HfSnSe₂Te₂ [Pm] was studied in rVV10, where its volume per atom equals 31 Å³/atom.
Within rVV10, ZnPb2I6 [C2/m] is found to have an enthalpy of formation of -0.9 eV atom⁻¹.
V₃Ta₂NbC₆ [P3̄m1] was studied in GGA-PBEsol, where its density of states within about 0.4 eV of the Fermi energy equals 0.426 states/eV per atom, its G_VRH equals 226.3 GPa, its VRH Young's modulus equals 550.6 GPa, its second-order elastic constant C11 equals 610.7 GPa, its second-order elastic constant C12 equals 172.4 GPa and its second-order elastic constant C13 equals 191.0 GPa.
SrAl4S7 [C2/c] (+2% uniaxial strain along [010]) was studied in r²SCAN, where its softest optical mode frequency at q = 0 (negative if unstable) equals 42.72 cm⁻¹, its average electronic part of the relative permittivity equals 4.100 and its polarization-averaged long-wavelength refractive index equals 2.025.
Within r²SCAN, Ta₂ZrC₂Si [I4mm] is found to have a softest optical mode frequency at q = 0 (negative if unstable) of 74.97 cm⁻¹.
Within GGA-PBEsol, Ba2SrMg [P4/mmm] (remark: without LO-TO splitting) is found to have a maximum zone-center phonon frequency (no LO-TO splitting) of 162 cm⁻¹.
HfZr2SSe5 [Cm] was studied in HSE06+D3, where its mean nearest-neighbour (NN) distance of zirconium for a coordination number of 6 equals 2.661 Å and its mean nearest-neighbour (NN) distance of hafnium for a coordination number of 6 equals 2.639 Å.
Ga₂AlB₂N₅ [Cm] was studied in MACE-MPA-0 (machine-learned potential), where its softest optical mode frequency at q = 0 (negative if unstable) equals 137.4 cm⁻¹.
HfTiInAl [P4mm] was studied in r²SCAN, where its calculated bandgap energy equals 0.0 eV.
Within r2SCAN+D3(BJ), YHBr2 [P63/mmc] is found to have a calculated smallest valence-to-conduction band gap at the same k-point of 4.154 eV.
aluminium sulphide [C2/m] (-3% biaxial strain parallel to (001), zero out-of-plane strain) was studied in HSE06+D3(BJ) (remark: without LO-TO splitting), where its maximum zone-center phonon frequency (no LO-TO splitting) equals 590 cm⁻¹.
FrBe₂BO₃F₂ [R32] ((0001) plane strained biaxially by +1%) was studied in DD-r2SCANH, where its calculated smallest valence-to-conduction band gap at the same k-point equals 10.03 eV.